Computed values

CdAl4As4Se in R3m, As vacancy, site 3a at 0 0 0.05 / r2SCAN with HSE06 band edges (remark: further charges may be stable) / transition level above valence band (+3/+1): 0.28 eV / transition level below conduction band (+3/+1): 1.96 eV / transition level above valence band (+1/0): 1.15 eV / transition level below conduction band (+1/0): 1.09 eV / transition level above valence band (0/-1): 1.60 eV / transition level below conduction band (0/-1): 0.64 eV
ZrO2, Ge_i migration, monoclinic, q=+4 / CCSD(T) embedded in RPA+ (remark: this method missed its lab check) / migration barrier (within the (1 0 0) plane): 2.78 eV
monoclinic HfO2 in P21/c, No. 14, lutetium-for-hafnium substitution neighboring a barium-for-hafnium substitution (Lu_Hf–Ba_Hf) / r²SCAN / metastable transition level above valence band (-2/-3): 1.25 eV
ZnSe, Sn_i migration, zinc-blende, q=0 / r²SCAN (remark: this method missed its lab check) / migration barrier (in all three dimensions): 0.37 eV
LiSbF6 in R-3, No. 148, tungsten-for-antimony substitution (W_Sb) / HSE / transition level above valence band (+1/0): 4.91 eV / transition level below conduction band (+1/0): 2.86 eV
AsS2 in P21, P on S's site, site 2a at 0.4 0.82 0.25, in the growth that favours it most / r2SCAN+rVV10 with HSE06 band edges (remark: further charges may be stable) / formation energy with Fermi level in mid gap: 1.62 eV
YNiAl4Ge2 in R-3m, (10-11) surface, ending in half a plane of Y over Al / r²SCAN / surface energy: 1.42 J/m²
(001)-oriented Ga8CoTb2 surface in P4/mmm, No. 123, terminated by 2 Ga, with Co beneath / r²SCAN / work function: 4.11 eV
Ba2N in P-3m1, No. 164 / r2SCAN+rVV10 / nearest neighbours (Ba–N): 2.74 Å
HgCdSe2 in I-42d, (101) surface, ending in half a plane of Se over Hg, Se and Cd, from the bulk band edges / HSE / electron affinity: 5.56 eV
β-Si3N4, carbon-for-nitrogen substitution (C_N) / HSE / transition level above valence band (+1/0): 1.13 eV / transition level below conduction band (+1/0): 4.65 eV / transition level above valence band (0/-1): 2.06 eV / transition level below conduction band (0/-1): 3.72 eV
Zn2Sn2SbP3 in C2, (001) surface, ending in half a plane of Sb over Zn, from the bulk band edges / HSE / electron affinity: 3.66 eV
B82-AlZr2, neutral zirconium vacancy defect (Vac_Zr), site 2a at 0 0 0, Zr-rich / r²SCAN / unrelaxed formation energy: 2.49 eV / change of net moment: 0.0 μB
(010)-oriented Ag2Mg3Y2 surface in C2/m, No. 12, Ag2Mg3Y2-terminated, with Ag2Mg3Y2 beneath / r²SCAN / work function: 3.58 eV
ZrSiO4 in I41/amd, F on O's site next to La on Zr's site / PBE0 (remark: F_O–La_Zr(-2) has rearranged away from the named sites; the host may rearrange around F_O–La_Zr(-2); the host may rearrange around F_O(-1)) / binding energy (positive if they attract) (F_O(-1) + La_Zr(-1) → F_O–La_Zr(-2)): 0.02 eV
Ni2MnAl in Fm-3m, neutral Mn vacancy, Mn-rich / r²SCAN (remark: ends as Ni on Mn's site beside a vacancy of Ni) / formation energy: 1.69 eV